Calculated properties

Compound	Space group	System	Method	Remark	Result
cleavage of the Si–O bond in Si(C<sub>2</sub>H<sub>5</sub>)(CH<sub>3</sub>)<sub>2</sub>-OSiH<sub>3</sub> (a model cluster for a silylated oxide or low-k dielectric) by aqueous HF<sub>2</sub>⁻	-	3 further explicit waters, etchant at 1 mol/L, associative path	PBE0-D3(BJ)/SMD//B3LYP-D4	this method missed its lab check; the change with temperature is unreliable	log10 of the pseudo-first-order Eyring rate constant per bond in s⁻¹ at 80 °C and 1 mol/L etchant -3.0
tantalum	P4<sub>2</sub>/mnm	Li in solid solution	optB86b-vdW on r²SCAN geometries	the same calculation in r2SCAN missed its lab check	activation energy for interstitial diffusion at equilibrium, referenced to the most stable site 2.26 eV
cluster of 4 Sb atoms on a single layer of 1T-HfS<sub>2</sub>	-	unreacted with the surface	r²SCAN+rVV10	this method missed its lab check; the flat form isn't level	E(heaped or upright) − E(flat-lying) -1.63 eV
IrAl intermetallic	Pm-3m	Li diffusion by exchange with a vacancy, on Ir's site, paired with a vacancy of Ir	RPBE on r²SCAN geometries	not checked against measurements; an upper bound; activation energies built on it missed their lab check	migration barrier in all three dimensions 4.28 eV; highest saddle-point energy for solute jumps, relative to the most stable solute–vacancy pair 1.63 eV
clean Ru(0001) surface	-	C atom (bonded to O and 2 C; one of 3 alike) of intact adsorbed Ru(acac)3, coverage 0.63 per nm²	r²SCAN ΔSCF on r²SCAN+rVV10 geometries	its lab check passed, but had no case like this; partly dissociated, with a bond stretched by over 18%	C 1s BE (vs. E<sub>F</sub>, one-point calibration to experiment) 285.99 eV
F/Au(111) with 27.5 F atoms nm⁻² adsorbed on the originally clean surface	-	removal of one surface atom as AuF3(g), 0.87 nm² cell	r²SCAN+rVV10	not checked against measurements; a rebuilt layer, which a real surface needn't reach; an upper bound	E<sub>removal</sub> (easiest site found, any ligands from the surface) 2.96 eV
van der Waals homobilayer of GeI<sub>2</sub> (twist angle θ = 0°, AbC BcA stacking)	-	sites lettered from the bottom, anions in capitals	HSE06 on r²SCAN+rVV10 geometries	not checked against measurements	calculated E<sub>g</sub> 2.70 eV
amorphous In-Ga-O with In:Ga = 1:5	-	In atom (neighbours O at 2.09, 2.10, 2.11 and 2.54 Å; nearest metal Ga at 3.17 Å; 1.84 Å from the defect) with the most spin in its sphere at an O vacancy with one H 3.9 Å away (charge 0; as H on metal; the missing O was bonded to 1 In and 2 Ga; the metals nearest to the vacant site are Ga at 1.8 Å, In at 1.8 Å, Ga at 2.3 Å, In at 3.3 Å and Ga at 3.5 Å)	HSE06 on r²SCAN geometries	not checked against measurements; a learned potential made the glass; this method's Ga and In couplings were 30 to 70% too small in two measured radicals; the isotropic part lacks core polarization; this form is never the stable one in HSE06	isotropic hyperfine interaction with the indium-115 nucleus 2849 MHz; ¹¹⁵In A-tensor principal value (smallest by absolute value) 2772 MHz; principal value of A(¹¹⁵In) with the second-largest magnitude 2774 MHz; ¹¹⁵In hyperfine coupling tensor principal component (largest in magnitude) 3002 MHz
aqueous-phase Si–Ge bond scission by HF + H<sub>3</sub>O⁺ in the SiGe model cluster Si(GeH<sub>3</sub>)<sub>2</sub>(OH)-GeH<sub>3</sub>	-	3 further explicit waters, etchant at 1 mol/L, its parts already together, associative path	PBE0-D3(BJ)/SMD//B3LYP-D4	this method missed its lab check	G(reactant complex) − G(separated reactants) at 25 °C 13.4 kJ mol⁻¹; free energy of TS1 (Si–F formation with H transfer) relative to the isolated reactants at 25 °C 46.8 kJ mol⁻¹; free energy of intermediate 1 (adduct) at 25 °C with respect to the separated reactants 42.6 kJ mol⁻¹; ΔG(TS2, Si–Ge cleavage + H transfer) vs. separated reactants at 25 °C 109.9 kJ mol⁻¹; relative free energy of the bond-cleaved second intermediate bearing a new group on its center (25 °C, sum of isolated reactants set to zero) 91.5 kJ mol⁻¹; G<sub>rel</sub> of the product complex (25 °C, reference: infinitely separated reactants) -54.6 kJ mol⁻¹
hydroxylated β-Ga<sub>2</sub>O<sub>3</sub>(010) with 5.8 terminal and 5.8 bridging OH/nm²	-	reaction O-H* + Ga(NMe2)3 → O-Ga(NMe2)2* + HNMe2 (first ligand exchange), 1.37 nm² cell	ωB97M-V//r²SCAN+rVV10	r2SCAN+rVV10 missed its lab check on barriers; a higher saddle may lie on the way; other bonds change too; the saddle covers only a later part of the step; the saddle covers only part of the step	E<sub>a</sub>,rev (from adsorbed products) 0.19 eV
m-zirconia	-	Sr at the Zr position (Sr<sub>Zr</sub>), net spin 0 μB at charge 0 and 1 μB at charge -1, in a metastable form at charge 0	HSE06	one charge is never the lowest (negative U); from an extrapolated curve; such values missed their lab check	reorganisation energy λ for q = 0, starting at the q = -1 equilibrium geometry 2.41 eV; Huang–Rhys S of the final charge state 0 after a vertical transition at the geometry of charge state -1 42
amorphous In-Zn-O with In:Zn = 1:1	-	Zn atom (bonded to 4 O; 2.62 Å from the defect) at an O vacancy with one H 2.0 Å away (charge -1; as H on metal; the missing O was bonded to 3 In and 1 Zn; the metals nearest to the vacant site are Zn at 1.5 Å, In at 2.0 Å, In at 2.3 Å, In at 2.8 Å and In at 3.0 Å)	r2SCAN	not checked against measurements; a learned potential made the glass; it may ionize in a larger cell; metals trap two of the electrons, and in HSE06 such forms are almost never as stable as charge +1; without the cell's charged background, about 0.2 eV higher per unit of positive charge; with the core hole its sign may differ	initial-state Zn 1s core-level binding energy shift relative to the Zn average in the defect-free film 0.06 eV; initial-state Zn 1s core-level binding energy shift relative to the same atom in the defect-free structure -0.01 eV
c-boron nitride	-	Si–Si defect pair (Si<sub>B</sub>–Si<sub>B</sub>), in its lowest form at each charge	r2SCAN	not checked against measurements	relaxation volume for q = +1, E<sub>F</sub> at the VBM 14.0 Å^3; relaxation volume (charge state +1, electron reservoir at the CBM) 14.5 Å^3; minimum dE_f/dε over defect orientations for biaxial tensile strain in the (001) plane, q = +1, E<sub>F</sub> at the VBM -557 meV/%; biaxial strain coefficient of the defect formation energy ((001) plane, tensile positive), highest value over all orientations, charge state +1, Fermi energy at the valence-band edge -502 meV/%; strain derivative of the defect formation energy for uniaxial stress along [110] (tensile strain positive), charge state +1, E<sub>F</sub> at the VBM, minimum over defect orientations -305 meV/%; upper limit over orientations of the formation energy vs. tensile strain slope, uniaxial stress along [110], charge +1, Fermi energy at the valence band edge -200 meV/%
entrance-channel complex of the protolysis ZrF<sub>4</sub>(g) + CH<sub>3</sub>CH(CH<sub>3</sub>)OH(g) → Zr(CH<sub>3</sub>CH(CH<sub>3</sub>)O)F<sub>3</sub>(g) + HF(g)	-	singlet	ωB97M-V//ωB97X-D3(BJ)	not checked against measurements	H<sub>rel</sub> (298 K, separated reactants as zero) -89.8 kJ mol⁻¹
polar orthorhombic (Pca21) Hf<sub>0.5</sub>Zr<sub>0.5</sub>O<sub>2</sub> with Gd on 12.5% of the cation sites and compensating vacancies on 3.12% of the O sites	-	(111) film at +2% biaxial strain, one quasi-random Hf14Zr14Gd4O62 cell, uniform polarization reversal with oxygen crossing the cation planes, through Pbcm	r²SCAN+rVV10	not checked against measurements; the polar phase is strongly distorted	polarization switching barrier 180.8 meV per formula unit; relative energy of the reversed state (initial state = 0, dopants not redistributed) 23.1 meV per formula unit; c-axis spontaneous polarization, half the polarization change on switching 73.8 μC cm⁻²; spontaneous polarization along the film normal 41.7 μC cm⁻²
amorphous In-Zn-O with In:Zn = 5:1	-	O atom (neighbours Zn at 2.03 Å (which has 4 O), In at 2.15 Å (5 O), In at 2.28 Å (5 O), In at 2.32 Å (5 O); 2.6 Å from the defect) at an O vacancy (charge +2; the missing O was bonded to 4 In and 1 Zn; nearest metals Zn at 2.2 Å, In at 2.5 Å, In at 2.6 Å, In at 2.7 Å and In at 2.8 Å)	r²SCAN with a full core hole	such values missed their lab check; a learned potential made the glass	defect-induced shift of the same atom's O K-edge onset -0.16 eV; shift in the center of gravity of the O K-edge absorption relative to the same atom without the defect 0.07 eV